Computed values

Q: What does r2SCAN give for an O atom (bonded to 1 In, 1 Ga and 1 Zn; 3.93 Å from the defect) at an O vacancy holding one H (charge -1; as H on metal; the missing O was bonded to 3 In; nearest metals In at 1.9 Å, In at 2.0 Å, In at 2.2 Å, Zn at 3.0 Å and In at 3.1 Å) in amorphous form of InGaZnO₄ (remark: not checked against measurements; a learned potential made the glass; it may ionize in a larger cell; metals trap two of the electrons, and in HSE06 such forms are almost never as stable as charge +1; without the cell's charged background, about 0.2 eV higher per unit of positive charge; with the core hole its sign may differ)?
A: The initial-state chemical shift of the O 1s binding energy from its mean in the defect-free film is -0.35 eV and the O 1s binding energy shift in the initial-state approximation, relative to the same atom without the defect is 0.17 eV.